First-principles data

Task: estimate the r2SCAN result for the neutral point defect Nb_Si in WNbSiC₃ [P3m1] (24 atoms per supercell) (remark: doubtful: the average over energy may be far from the value at the Fermi level itself, and can even change the other way).
Answer: density of states within about 0.4 eV of the Fermi level 0.383 states/eV per atom

Task: estimate the SevenNet-l3i5 (machine-learned potential) result for SrSnS2 [Pmn21].
Answer: volume 27.1 Å³/atom

Q: What does GAM give for the point defect Pt_Si (10-fold site) in pentatantalum trisilicide [Fmmm] (1 in every 12 substituted) (remark: doubtful: it includes the strain energy of another functional's geometry)?
A: The substitution energy is 1.75 eV.

Q: What does PBEsol give for ZrPt4Hg3Au [Fmm2]?
A: The density of states within about 0.4 eV of the Fermi level is 0.604 states/eV per atom.